Simulation summary

Q: What does ωB97X-D3(BJ) give for the gas-phase oxidative addition PtCl2(CO)2 + H2S → PtH(SH)Cl2(CO)2?
A: The S–H distance in the product (broken bond) is 2.63 Å, the residual S···H Mayer bond order in the product after cleavage of that bond is 0.06, the length of the newly formed Pt–S bond in the product is 2.31 Å, the Pt–S Mayer bond order in the product (new bond) is 0.91, the length of the newly formed Pt–H bond in the product is 1.53 Å and the Pt–H Mayer bond order in the product (new bond) is 0.83.